Computed values

| crystal | system | theory | remark | O 1s BE shift (initial state only) vs. mean O BE of the defect-free film [eV] | O 1s binding energy shift without final-state effects, relative to the same atom in the absence of the defect [eV] |
|---|---|---|---|---|---|
| low-density non-crystalline InGaZnO4 (mass density 4.75 g/cm³) | O atom (bonded to 1 In, 1 Ga and 2 Zn; 3.08 Å from the defect) at an O vacancy holding two H (charge +2; as one H on metal and a hydroxyl; the missing O was bonded to 1 Ga and 2 Zn; nearest metals Ga at 1.8 Å, Zn at 2.5 Å, Zn at 2.8 Å, In at 3.1 Å and Ga at 3.7 Å) | r²SCAN | not checked against measurements; a learned potential made the glass; without the cell's charged background, about 0.2 eV higher per unit of positive charge; with the core hole its sign may differ | 1.17 | 0.42 |